DFT-PBEsol gives ordered Sr₀.₂₅Ca₀.₇₅RuP in I4mm (remark: doubtful: the cell and its end members may not have kept one structure) an energy of mixing from SrRuP and CaRuP in the P4/nmm structure of 6.521 meV/atom.